Computed values

1. SiO2(101) (α-cristobalite, single SiOH: 4.9 nm⁻²), N atom (in C7H14HfN3; bonded to 2 H, N and Hf) of the adsorbed product of the step O-Hf(C5H5)(NMe2)2* + N2H4 → O-Hf(C5H5)(NMe2)(NHNH2)* + HNMe2 (earlier: HfCp(NMe2)3 binds at O-H and loses NMe2 as HNMe2), adsorbed at an areal density of 0.61/nm²: r2SCAN+rVV10 (remark: the product may have lower forms) N-H bond length (min) 1.01 Å, largest bonded N–H distance 1.02 Å, N–N bond length 1.44 Å, N–Hf bond length 2.31 Å, height above the topmost non-hydrogen atom of the adsorbate-free surface 2.5 Å